- bare (110)-oriented molybdenum surface, N atom (bonded to 3 C and Al) of intact adsorbed AlH3(NMe3), surface coverage 0.89 nm⁻²: r2SCAN ΔSCF on r2SCAN+rVV10 geometries (remark: not checked against measurements; at best metastable, as a reacted form is lower) initial-state part of the N 1s shift (relative to N bonded to 3 C and Al in gaseous AlH3(NMe3), after adding the adsorbate-free surface's work function) 1.83 eV